- O lattice diffusion in bcc Mo: r2SCAN meta-GGA (remark: this method missed its lab check; the saddle lies below the minimum in this method, so it's no true barrier) migration barrier of the interstitial O -0.02 eV
- a-GaZnO (Ga:Zn = 1:5), Zn atom (with a share of the trapped electrons; neighbours O at 1.95, 1.98 and 2.08 Å; nearest metal Ga at 2.40 Å; 4.55 Å from the defect) at interstitial H (charge -1; as a hydroxyl; nearest metals Zn at 2.2 Å, Ga at 2.3 Å, Zn at 2.5 Å, Zn at 2.6 Å and Zn at 2.7 Å): LAK ΔSCF on r²SCAN geometries (remark: not checked against measurements; a learned potential made the glass; metals trap two of the electrons, and in HSE06 such forms are almost never as stable as charge +1; includes a lasting rearrangement of the glass; without the cell's charged background, about 0.2 eV higher per unit of positive charge) core-level Zn 2p binding-energy shift (relative to its element's mean in the defect-free film) -0.17 eV
- TaSi2 in P6222, interstitial F, most stable site, F taken from F2 gas: RPBE on rescaled r²SCAN geometries (remark: not checked against measurements) solution energy (without zero-point energy) 1.34 eV, solution energy (with zero-point energy from r2SCAN) 1.39 eV
- gaseous Ti(NMe2), name: (dimethylamido)titanium: B2GP-PLYP-D3(BJ)//ωB97X-D3(BJ) (remark: not checked against measurements) anion vertical detachment energy 0.70 eV